Calculated properties

A surface Hf atom (bonded to 7 O; 2.5 Å below the adsorbate-free surface's top heavy atom) beside reacted HCl (split into Cl (on Hf) and H (on O)) on amorphous HfO2 with 6.7 OH per nm² (coverage 0.84 per nm²) was studied in HSE06 ΔSCF on r2SCAN+rVV10 geometries (remark: its lab check passed, but had no case like this; one small patch, and a learned potential made the glass; other products may be lower; less sure for a transition metal in a compound), where its ΔBE(Hf 4f7/2) vs. the substrate peak equals 0.67 eV.
A Hf atom (in C7H12HfNS; bonded to N, 5 C and S, and to O of the surface) of the adsorbed product of the step O-Hf(C5H5)(NMe2)2* + H2S → O-Hf(C5H5)(NMe2)(SH)* + HNMe2 (earlier: HfCp(NMe2)3 binds at O-H and loses NMe2 as HNMe2) on α-cristobalite SiO2(101) with 4.9 single silanols per nm² (coverage 0.61 per nm²) was studied in PBEsol ΔSCF on r2SCAN+rVV10 geometries (remark: not checked against measurements; the product may have lower forms; less sure for a transition metal in a compound), where its Hf 4f7/2 binding energy shift with respect to Hf coordinated by 3 N and 5 C in gas-phase CpHf(NMe2)3 equals 1.20 eV.
A Hf atom (in Br3Hf; bonded to 3 Br, and to Cl of the surface) of reacted HfBr4 (split into Br3ClHf (with Cl from the slab, with no bond to the surface) and Br (on Si)) on (2×1)-reconstructed Si(100) surface with each dimer atom capped by one Cl (coverage 0.85 per nm²) was studied in HSE06 ΔSCF on r2SCAN+rVV10 geometries (remark: not checked against measurements; other products may be lower; less sure for a transition metal in a compound), where its Hf 4f7/2 chemical shift referenced to the hafnium atom bonded to 4 Br in the free HfBr4 molecule equals -0.96 eV.